First-principles data

Task: estimate the Boltzmann transport with scattering in proportion to the density of states (r2SCAN's bands fitted to HSE06's, with spin-orbit coupling) result for N₃NbOSr₃ [R3m, no. 160] (temperature: 600, bands: hse06, doping: 21).
Answer: Seebeck coefficient at 600 K and an electron concentration of 10²¹ cm⁻³ with a scattering rate proportional to the density of states -176 uV/K and Seebeck coefficient α with DOS-proportional scattering at a p-type doping level of 10²¹ cm⁻³ and 600 K 29 uV/K

Task: estimate the scattering in proportion to the density of states in r2SCAN result for Cl₆RbTa [F4̄3m, no. 216] (temperature: 600, doping: 21).
Answer: Seebeck coefficient at 600 K and an electron concentration of 10²¹ cm⁻³ with a scattering rate proportional to the density of states -171 uV/K and Seebeck coefficient α with DOS-proportional scattering at a p-type doping level of 10²¹ cm⁻³ and 600 K 190 uV/K

Q: What does scattering in proportion to the density of states in r2SCAN with spin-orbit coupling give for hafnium trisulphide [P2₁/m, no. 11] (temperature: 600, doping: 21)?
A: The Seebeck coefficient at 600 K and an electron concentration of 10²¹ cm⁻³ with a scattering rate proportional to the density of states is -35 uV/K and the Seebeck coefficient α with DOS-proportional scattering at a p-type doping level of 10²¹ cm⁻³ and 600 K is 85 uV/K.

Q: What does scattering in proportion to the density of states in r2SCAN with spin-orbit coupling give for scandium trichloride [R3̄, no. 148] (temperature: 600, doping: 21)?
A: The Seebeck coefficient at 600 K and an electron concentration of 10²¹ cm⁻³ with a scattering rate proportional to the density of states is -267 uV/K and the Seebeck coefficient α with DOS-proportional scattering at a p-type doping level of 10²¹ cm⁻³ and 600 K is 80 uV/K.

Task: estimate the scattering in proportion to the density of states in r2SCAN with spin-orbit coupling result for TiSe3 [Pmmn] (temperature: 600, doping: 21).
Answer: Seebeck coefficient at 600 K and an electron concentration of 10²¹ cm⁻³ with a scattering rate proportional to the density of states -82 uV/K and Seebeck coefficient α with DOS-proportional scattering at a p-type doping level of 10²¹ cm⁻³ and 600 K 52 uV/K

Q: What does scattering in proportion to the density of states in r2SCAN with spin-orbit coupling give for lead chloroplatinate [R3̄m, no. 166]?
A: The Seebeck coefficient at 600 K and an electron concentration of 10²¹ cm⁻³ with a scattering rate proportional to the density of states is -71 uV/K and the Seebeck coefficient α with DOS-proportional scattering at a p-type doping level of 10²¹ cm⁻³ and 600 K is 207 uV/K.

Q: What does scattering in proportion to the density of states in r2SCAN with spin-orbit coupling give for Tl3TaSe4 [I-43m] (temperature: 600, doping: 21)?
A: The Seebeck coefficient at 600 K and an electron concentration of 10²¹ cm⁻³ with a scattering rate proportional to the density of states is -65 uV/K and the Seebeck coefficient α with DOS-proportional scattering at a p-type doping level of 10²¹ cm⁻³ and 600 K is 108 uV/K.